DFT results

DFT-PBEsol predicts that the (10-10) facet of CoAl (cobalt aluminide) (#166) (3.9 Å film) has a net magnetization of 0.4 Bohr magnetons per atom.

DFT-PBEsol gives CdTi(1 0 0) (#129) (8.6 Å film) a specific surface energy of 1.4 J/m^2.

HSE06@PBE gives monoclinic zirconia(0 1 0) (#14) (10.5 Å film) an ionization potential of 4.9 eV.

DFT-PBEsol gives an As-on-Ge substitution (AsGe) (next to 1 Ge and 3 Si) in GeSi2 (#1) (1 in 8) (remark: doubtful) a substitution energy E_sub of 0.4 eV.